compound; space group; case; theory; remark; result; observed
rock-salt lead(II) selenide; -; shear strain of +1.8% between the [001] and [110] directions; MN12-SX; -; computed minimum direct band gap 1.123 eV; unstrained PbSe (rocksalt, Fm-3m): smallest direct gap 0.29 eV (300 K)
tetragonal Li2LaInO4; I-42m; -; r²SCAN+D3(BJ)-ATM; -; computed minimum direct band gap 3.757 eV; -
tetragonal AgBiOSe; P4/nmm; +1.5% equibiaxial strain in (110); MN12-SX; -; computed minimum direct band gap 1.272 eV; -
27R-SiC; R3m; +1% uniaxial strain along [0001]; HSE; -; computed minimum direct band gap 4.232 eV; unstrained SiC (cubic, F-43m): smallest direct gap 6.0 eV (300 K)
trigonal InGa4AlSb6; P3m1; ε = -4.5% along [11-20], all other strain components zero; HSEsol; -; computed minimum direct band gap 0.361 eV; -
CsAgH2I4; I422; on the lattice of CsKH2I4; DFT-LDA; -; computed minimum direct band gap 0.721 eV; -
monoclinic ordered Sr0.5Ca0.5O2; C2; -; HSE; -; computed minimum direct band gap 5.634 eV; -
orthorhombic Pt3CdO6; Cmmm; with the lattice vectors of Pt3ZnO6; r²SCAN; -; computed minimum direct band gap 0.569 eV; -
MgCdZn2S4; R3m; -2.4% uniaxial strain along [11-20]; HSE; -; computed minimum direct band gap 2.716 eV; -
trigonal Sb2GaN2As; P3m1; -; HSEsol; -; "computed minimum direct band gap 1.199 eV; GH 27.65 GPa; modulus of elasticity (Hill average) 75.15 GPa; elastic tensor component C11 139.9 GPa; elastic tensor component C12 120.3 GPa; elastic tensor component C13 36.42 GPa"; -
trigonal ordered Si0.5Ge0.25Sn0.25; P3m1; -; HSE; doubtful; computed minimum direct band gap 0.306 eV; -
rhombohedral ScAlCO; R-3m; -; RS-DDH; -; computed minimum direct band gap 2.349 eV; -